Calculated properties

crystal; space group; system; theory; IP [eV]
WN2 (tungsten dinitride); P6_422; (10-11) facet, 11.9 Å film; DFT-HSE06; 5.15
BaCu2Se2; Pnma; (001) surface, 5.3 Å film; DFT-HSE06; 3.94
ZrMoSe4; -; sheet; MS-B86bl; 5.80
TiSnPtS6; Cm; sheet, 1 layer; HSEsol; 6.76
AlCuSTe; Cc; (010) facet, 4.0 Å film; DFT-PBEsol; 5.48
NbFrF6; R-3; (11-20) facet, 12.2 Å film; TM; 9.40
ZnTl2F4; I4/mmm; (001) facet, 6.9 Å film; DFT-HSE06; 6.86
InClBr2; C2; isolated sheet, 3 layers; r2SCAN+D3(BJ); 7.69
GaCsP; Immm; (100) facet, 7.7 Å film; r2SCAN+D3(BJ)-ATM+SOC; 3.72
PtTl2Cl4Br2; I4/mmm; (101) facet, 11.4 Å film; HISS; 7.82
Ba2GeO2Te2; P2_1/m; (010) facet, 15.9 Å film; HSE03; 5.12
ordered FrBr0.8I0.2; Immm; (100) facet, 10.5 Å film; HSEsol; 5.73